Computed values

PBEsol gives MgZnGeO4 (Cm, No. 8) a me* of 0.29 mₑ.
r2SCAN predicts that Cd2MgZnO4 (P1, No. 1) has a me* of 0.19 mₑ.
r2SCAN gives InGa2Al3P6 (R3) a me* of 0.31 mₑ.
r2SCAN predicts that InAlGaP2As (C2, No. 5) (remark: doubtful) has a me* of 0.22 mₑ.
r2SCAN predicts that K2Cd2STeSe (Cm, No. 8) has a me* of 0.23 mₑ.
optB88-vdW predicts that a two-dimensional (2D) nanosheet of Hf2SSe3 (Pmn2_1, No. 31) (1L) has a me* of 0.36 mₑ.
r2SCAN predicts that Fr4HgAsP (P2_1/m, No. 11) has a me* of 0.24 mₑ.
LDA predicts that Cd2Zn8Se7STe2 (C2, No. 5) has a me* of 0.07 mₑ.
LDA predicts that HgAl2Te2Se2 (P1, No. 1) has a me* of 0.15 mₑ.
r²SCAN-L gives BaSr5O6 (C2/m, No. 12) (remark: doubtful) a me* of 0.53 mₑ.
MGGAC gives Al5As4P (I-4, No. 82) (remark: doubtful) a me* of 0.33 mₑ.
PBEsol gives scheelite-type YAsO4 a me* of 0.48 mₑ.
TASK gives Pb2Sn2Se2STe (Amm2, No. 38) a me* of 0.27 mₑ.
r2SCAN gives LaScO3 (P-6m2, No. 187) a me* of 0.56 mₑ.
r2SCAN gives Sb2WO6 (C2/m, No. 12) a me* of 0.97 mₑ.
PBEsol+D3 gives SrCaMgPSb (Cmc21) a me* of 0.28 mₑ.
rev-vdW-DF2 predicts that W3Se5Te (Cm) has a me* of 0.65 mₑ.
BEEF-vdW predicts that Cs4Pb2Cl4I3Br (Amm2, No. 38) has a me* of 0.38 mₑ.
N12 gives WMo4S4Se6 (Cm, No. 8) a me* of 0.70 mₑ.
WC predicts that Na3BaSr2AsSb2 (Amm2) has a me* of 0.13 mₑ.
r²SCAN+rVV10 gives Pb5S3Se2 (I4/mmm, No. 139) a me* of 0.16 mₑ.
PBEsol gives Al5P4Sb (Cm, No. 8) (remark: doubtful) a me* of 0.32 mₑ.
PBEsol predicts that TiMn2O6 (P-31m) (remark: not the ground state; doubtful) has a me* of 2.63 mₑ.
PBEsol predicts that Lu2VBiO8 (I-4) (remark: doubtful) has a me* of 4.25 mₑ.
MS0 gives Sb6STe8 (Cm, No. 8) a me* of 0.17 mₑ.
r2SCAN gives NaCu3ZrTe2S2 (Cmm2, No. 35) a me* of 0.90 mₑ.
rev-vdW-DF2 predicts that a two-dimensional (2D) nanosheet of 2H-MoSSe (P6_3mc, No. 186) (3-layer) (remark: doubtful: the gap is so narrow that the bands may be inverted) has a me* of 0.54 mₑ.
HSE06+D3 gives a two-dimensional (2D) nanosheet of C2N2H5Cl (Cmc2_1, No. 36) (3-layer) a me* of 2.96 mₑ.
rev-vdW-DF2 gives a sheet of CoSI (C2/m) (1 layer) a me* of 0.99 mₑ.
PBEsol gives La2Hf2O5Se2 (I4/mmm, No. 139) a me* of 0.58 mₑ.
HSE06+D3(BJ) gives a sheet of Bi2Sb4S4Te5 (Cm) (1 layer) a me* of 0.14 mₑ.
HSE06 gives Ba2GeO2Te2 (P2_1/m, No. 11) a me* of 0.24 mₑ.